HSE06 hybrid DFT gives the (11-20) surface of CaYPd4Al2 in P-6m2 (8.6 Å film) a work function of 3.71 eV. WC predicts that the (11-20) face of CuAg₆ in No. 166 (thickness t = 5.7 Å) has a work function of 4.03 eV. rev-vdW-DF2 predicts that the (001) surface of Ta10Nb in C2/m (7.1 Å film) has a work function of 4.04 eV. r2SCAN meta-GGA predicts that the (0 1 0) face of Sc₅As₄Se in No. 71 (thickness t = 8.1 Å) has a work function of 3.68 eV. r2SCAN meta-GGA gives the (1 1 0) face of In₂MgSr₃ in No. 123 (thickness t = 5.7 Å) a work function of 2.60 eV. r2SCAN meta-GGA predicts that the (0 0 1) face of In₂PdZr in No. 63 (thickness t = 10.4 Å) has a work function of 4.15 eV. DFT (PBEsol) gives the (11-20) face of CuGdGe in No. 194 (thickness t = 4.2 Å) a work function of 3.88 eV. r2SCAN meta-GGA predicts that the (11-20) surface of Y4PdCu2Zn in R-3m (7.3 Å film) has a work function of 3.31 eV.